Calculated properties

When HfN on 2.2 nm HfO2 and 0.7 nm SiO2, oxygen plane with 1 C and 2 N is calculated with Tsu-Esaki tunnelling with the PBEsol/HSE06 barrier and PBEsol band mass, the common logarithm of the gate leakage current per unit area is -4.13 A/cm². We ran Tsu-Esaki tunnelling with the PBEsol/HSE06 barrier and PBEsol band mass on TiC on 2.5 nm HfO2 and 0.7 nm SiO2, oxygen plane with 3 vacant, contact plane with 4 vacant, second plane with 3 N and 1 O and found that its common logarithm of the gate leakage current per unit area is -4.52 A/cm².